According to PW91, Li2HOI (001) [Pnma, #62] (6.5 Å slab) has a theoretical minimum direct energy gap of 3.970 eV. According to PBEsol, IrCo2Ga3 (110) [P4/mmm, #123] (8.3 Å slab) has a work function φ of 5.02 eV. According to PBE+D3(BJ), an In-for-Al substitution in ordered Ga0.75Al0.25P0.75As0.25 [Amm2, #38] (1 in every 4 substituted) has a theoretical largest energy gap near the Fermi level of 1.065 eV and a theoretical energy of the lowest unoccupied state relative to the highest occupied state of 1.065 eV. According to rev-vdW-DF2, an As-for-Se substitution (next to 3 W) in TaWSe4 [P-6m2, #187] (biaxial ε∥ = +0.5% on (0001), 2.78% As) has an a of 3.380 Å, a unit-cell edge length c of 12.81 Å, a mean dopant-site bond length (CN = 3) of 2.561 Å and a relative variation of the volume per atom of -0.773 %. According to LAK, a sheet of SnSSe [P3m1] (1 layer) (remark: doubtful) has an EA of 5.19 eV. At the PBEsol+D3(BJ) level, zinc silicon nitride [P3m1, #156] shows a hole eff. mass (directional harmonic avg.) of 0.605 m_0. At the PBEsol level, the (0001) surface of Te [P3121] (10.0 Å film) shows an E_surf of 0.49 J/m^2. At the PBEsol level, a neutral Ge monovacancy in alpha-PbO2-type germanium(IV) oxide [Pbcn, #60] (24-atom supercell) shows a total spin moment per cell of 4 μ_B and a largest on-site spin moment of 0.495 μ_B. At the PW91 level, an Al-for-Li substitution in LiAuCu [Imma, #74] (25% Al doping) shows a N(E) within ~0.4 eV of EF of 0.328 states/eV per atom. At the PBE level, MgW [Cmmm, #65] shows a theoretical band gap Eg of 0.00 eV. At the LDA level, a two-dimensional crystal of 3R-moly disulfide [R3m, #160] (N = 4 layers) shows a hole eff. mass (directional harmonic avg.) of 0.658 m_0. At the PBEsol level, a neutral F monovacancy (2-fold site) in Y3SiF5 [P-62m, #189] (27-atom cell, chemical potentials of the pure elements) shows an E_form of 5.67 eV. At the PET-OMat-S (machine-learned potential) level, Cl substituting for Te (3-fold site) in PtPdTe2S2 [Pm] (1 in 8) (remark: doubtful: it includes the strain energy of another functional's geometry) shows an energy of substitution of -0.19 eV. At the PBEsol level, a neutral Cs monovacancy (3-fold site) in dicesium selenide [Pnma, #62] (24-atom supercell) shows an average outward relaxation of the first-neighbor shell around the defect of 0.310 Å and a maximum change in position of a host atom of 0.430 Å. At the PET-MAD-S 1.6 (machine-learned potential) level, Rb2CdCl4 [I4/mmm] shows a cell volume per atom of 31.5 Å3/atom. According to PBE, B20 cobalt monosilicide [P213, #198] has an a of 4.429 Å, a ρ of 6.652 g/cm³, a nearest-neighbor distance averaged over all atoms of 2.316 Å and a shortest interatomic distance of 2.316 Å. In experiments on CoSi (P213), a = 4.438 Å (B20 (FeSi type)) and the density is 6.58 g/cm³. At the PET-OMat-S (machine-learned potential) level, ordered Sc0.8In0.2N [R-3m, #166] shows an elastic stiffness coefficient c44 of 106.3 GPa. According to PBEsol, the (11-20) surface of PtCuAl4 [R-3m] (8.2 Å film) has an E_surf of 1.50 J/m^2. According to r2SCAN+rVV10, Ta3Nb [Fm-3m] has a N(E) within ~0.4 eV of EF of 1.254 states/eV per atom. At the PBEsol level, trigonal dilithium hexafluorozirconate (10-10) (4.3 Å slab) shows an EA of 1.86 eV. At the PBEsol level, Ta3WMo3 [R3m, #160] (at a (0001) biaxial strain of -2.25%) shows an a of 4.400 Å and a unit-cell edge length c of 19.94 Å. According to PBE+D3(BJ), a two-dimensional crystal of Sn3PbO4 (remark: doubtful) has an ionisation energy of 5.35 eV. At the PBEsol level, L10 PdNi [P4/mmm] (remark: without LO-TO splitting) shows a highest-frequency Γ mode without LO–TO splitting of 256 cm-1. At the RPBE+D3 level, the neutral Si self-interstitial in Si4GeC3 [P-43m, #215] (32-atom cell, chemical potentials of the pure elements) (remark: doubtful: it includes the strain energy of another functional's geometry) shows an E_form of 2.20 eV. According to PBE, VCr3C4 [Pmmm, #47] has an a of 2.906 Å, a unit-cell parameter b of 4.115 Å and a unit-cell edge length c of 5.794 Å. At the PBE level, a Pd-for-Ni substitution in V3Co2NiSi3 [P3m1, #156] (1 in every 4 substituted) shows an a of 3.844 Å, a unit-cell edge length c of 9.698 Å, a mean dopant-site bond length (CN = 8) of 2.496 Å and a relative variation of the volume per atom of 1.529 %. According to MACE-MPA-0+D3(BJ) (machine-learned potential), the neutral O self-interstitial in ordered Mg2Sn0.5Si0.5O4 [F-43m, #216] (28-atom cell, chemical potentials of the pure elements) has an E_form of 1.51 eV. According to r2SCAN, CoRu2Al3 [P-3m1] (remark: doubtful) has a N(E) within ~0.4 eV of EF of 0.554 states/eV per atom. At the PBE+D3(BJ) level, ordered W0.25Mo0.75Se0.25Te1.75 [Pm, #6] shows a ΔHf of -0.24 eV/atom. According to PBE, molybdenum mononitride (10-10) [P63/mmc, #194] (5.0 Å slab) has a nearest-neighbor distance averaged over all atoms of 2.077 Å, a film thickness (nucleus to nucleus) of 3.873 Å and a shortest interatomic distance of 2.062 Å. According to WC, Zr2N (001) [P42/mnm, #136] (8.2 Å slab) has a theoretical band gap Eg of 0.00 eV. At the LDA level, cubic zirconium oxide sulfide (001) (5.6 Å slab) shows an E_surf of 1.50 J/m^2.